| Formula | Space group | Method | Result |
|---|---|---|---|
| BaNi2In | P63/mmc, #194 | DFT (r2SCAN) | E_f -0.19 eV atom⁻¹ |
| Mg2Cu2Zn | C2/c, #15 | DFT (r2SCAN) | mean Mg Bader volume 6.5 Å3; mean Cu Bader volume 22.2 Å3; mean Zn Bader volume 21.0 Å3 |
| zinc fluoroborate | C2/c, #15 | r²SCAN+rVV10 | effective mass of electrons 0.86 m0 |
| Fr2PbCl4 | I4/mmm, #139 | r²SCAN+rVV10 | average Fr Bader charge 0.89 e; average Pb Bader charge 1.30 e; average Cl Bader charge -0.77 e |
| La3Ni3Ga | Cmcm | DFT (r2SCAN) | bare plasma frequency ω_pl 2.70 eV; v_F,rms 2.65 ×10⁵ m/s; ρλ 19.4 ×10⁻¹⁶ Ω m²; lowest Drude plasma frequency 2.35 eV; plasma frequency along the direction where it is highest 3.14 eV; ρλ product along the best axis 14.9 ×10⁻¹⁶ Ω m² |
| LaAgO3 | R-3c, #167 | DFT (r2SCAN) | calculated density 7.26 g/cm³ |
| BaSrMgAsP | Cmc21 | r²SCAN+rVV10 | mean Ba Bader volume 28.8 Å3; mean Sr Bader volume 21.4 Å3; mean Mg Bader volume 7.3 Å3; mean As Bader volume 48.8 Å3; mean P Bader volume 39.8 Å3 |
| La5Ir2Ge5 | C2/m | DFT (r2SCAN) | L* value 72; CIE 1976 a* coordinate 2; CIE 1976 b* coordinate -2; colour coordinate C* (CIELAB) 3 |
| B2 YbZn | Pm-3m, #221 | DFT (r2SCAN) | bulk elastic modulus 49 GPa |
| Cs3BaMn2Br9 | P-3m1, #164 | r²SCAN+U+rVV10 shifted to the HSE06 gap | lowest photon energy with direct absorption coefficient α_dir ≥ 1 μm⁻¹ 5.04 eV; calculated excess of the optical onset over the energy gap 0.18 eV; lowest photon energy with direct absorption coefficient α_dir ≥ 10 μm⁻¹ 5.29 eV; absorption coefficient at 589 nm from direct transitions 0.00 per μm; ideal solar cell efficiency η (thickness L = 0.5 μm, direct absorption) 0.0 % |
| C8H5CuN2O2 | P21/c, #14 | r²SCAN+rVV10 | rate of change of the band gap with pressure -94.7 meV/GPa; calculated hydrostatic deformation potential of the gap (dE_g/dlnV) 1.80 eV; calculated logarithmic volume derivative of the minimum direct bandgap 1.73 eV; bulk modulus 19.0 GPa |
| C6H4BClFIO2 | P-1, #2 | r²SCAN+rVV10 | E above hull 357 meV atom⁻¹; cohesive energy (E_coh) 4.94 eV atom⁻¹; calculated density 2.51 g/cm³; formation enthalpy with spin-orbit coupling -0.491 eV atom⁻¹ |